Computed values

indium zinc oxide (amorphous, 1 In per 1 Zn), Zn atom (bonded to 4 O at 1.93 to 2.07 Å), defect-free, melt-quenched sample 1 by LAK on r2SCAN geometries (remark: such values missed their lab check; a learned potential made the glass) → electric quadrupole interaction constant C_Q(⁶⁷Zn) 38.9 MHz